Simulation summary

PBE0-D3(BJ)//ωB97X-D3(BJ) predicts that gaseous MoCpBr⁻ (doublet, anion of: bromo(cyclopentadienyl)molybdenum) has an electronic energy of the sextet relative to the doublet of 0.07 eV.
harmonic transition-state theory on rev-vdW-DF2 gives the bond scission of adsorbed SiH2I that gives SiH2* and I* on molybdenum (110) (remark: this method missed its lab check on barriers; the saddle is mainly another motion than the bond's breaking) a 200 °C forward rate constant, log10(k/s⁻¹) of 8.9, a 300 °C forward rate constant, log10(k/s⁻¹) of 9.4, a 400 °C forward rate constant, log10(k/s⁻¹) of 9.8 and a log10(k_rev/s⁻¹) at 300 °C, per site at unit coverages of -4.1.
RPBE-D3//r²SCAN+rVV10 predicts that atomic O on the (10-10) surface of GaN whose topmost Ga and N atoms each carry one NH2 and one H, respectively (coverage of 1.01 nm⁻²) (remark: not checked against measurements; at best metastable, as a reacted form is lower in r2SCAN+rVV10) has an adsorption energy, defined as E(adsorbate/surface) − E(surface) − E(free adsorbate) of -2.88 eV and an adsorption energy E_ads, with ½ E(O2) as the adsorbate reference of 0.01 eV.
r²SCAN+rVV10 with PBEsol's Born charges and ε∞ gives Zn-substituted perovskite SrTiO3 (1 Zn on Sr sites per 8 formula units) (stress-free, space group Amm2, pseudocubic axes a ≤ b ≤ c, single domain at 0 K and fixed strain) (remark: this method missed its lab check; the cell is polar, so this may be a frozen ferroelectric's response; omits the quantum motion that keeps real SrTiO3 non-polar) a lowest eigenvalue of ε(0) of 34.2, a median eigenvalue of the static permittivity tensor ε_s of 60.7 and a largest principal component of the total (electronic + ionic) static dielectric tensor of 180.